Simulation summary

AgAlSc2 (P4/mmm, No. 123) by r2SCAN → elastic constant (C11) 115 GPa, elastic constant (C12) 57.4 GPa, elastic constant (C13) 77.3 GPa, elastic constant (C33) 109 GPa, elastic constant (C44) 68.9 GPa, elastic constant (C66) 61.6 GPa